Task: estimate the PBEsol ΔSCF on r2SCAN+rVV10 geometries result for a surface Co atom (bonded to 9 Co, and to C and S of the adsorbate; 0.3 Å above the adsorbate-free surface's top heavy atom) beside reacted thiophene (rearranged) on pristine Co(0001) (adsorbate coverage of 1.19 per nm²) (remark: its lab check passed, but had no case like this; other products may be lower; about the mean of a spin-split line).
Answer: Co 2p3/2 chemical shift referenced to the substrate's own Co 2p3/2 line 0.03 eV